| compound | space group | case | functional | result |
|---|---|---|---|---|
| Ag₂Au₃Pt₅ | P1 | - | EAM (force field) | cell volume per atom 16 Å3/atom |
| MnZn(110) | Pm3̄m | film thickness 4.2 Å | PBEsol | D(E) averaged from about 0.2 eV below to about 0.2 eV above E_F 1.400 states/eV per atom; spin polarization P close to the Fermi level -65.15 %; largest on-site spin moment 3.157 Bohr magnetons |
| S₂SnTe₂Ti | - | two-dimensional structure | PBE | lattice parameter a 3.665 angstrom; lattice constant b 6.847 angstrom; nearest-neighbor distance averaged over all atoms 2.579 angstrom; geometric thickness (center to center of the outermost atoms) 3.285 angstrom; mean Te–neighbor distance (3 nearest neighbors) 2.975 angstrom |
| Al₂GaLu₄O₁₂Sc | R3 | - | HSE06 | computed bandgap energy 5.7 eV |
| NiSi₂Ti | P4/mmm | - | WC | D(E) averaged from about 0.4 eV below to about 0.4 eV above E_F 0.515 states/eV per atom |
| KIn4 | I4/mmm | (100) surface, 4.9 Å film | PBE | surface energy γ 0.4 J/m² |
| AlGaInO₆Sc | R3 | - | MACE-MPA-0 (machine-learned potential) | elastic Debye temperature θ_D 593.9 K |
| Fe₃Re | P6₃/mmc | - | PBE | D(E) averaged from about 0.4 eV below to about 0.4 eV above E_F 1.050 states/eV per atom |
| Br₂I₄SnZn | - | two-dimensional structure | HSE06@PBE | valence band maximum below the vacuum level 6.9 eV |
| 1T-titanium diselenide | - | Sn substituting for Ti (Sn_Ti), substitution level 1/9 | r2SCAN+D3(BJ) | substitutional energy 3.3 eV |
| scandium oxide (Sc₂O₃) | P3̄m1 | (101̄1) facet, film thickness 10.3 Å | PBEsol | surface energy γ 2.0 J/m² |
| R8 tin(112̄0) | - | H-capped slab of thickness 18.3 Å | PBEsol | D(E) averaged from about 0.2 eV below to about 0.2 eV above E_F 0.085 states/eV per atom |